Calculated properties

crystal & space group & case & method & remark & surface formation energy [J m⁻²] \\
\hline
tetragonal Cu$_{2}$BeSiTe$_{4}$ & I$\bar{4}$ & (110) facet & r²SCAN+rVV10 & may be polar & 0.59 \\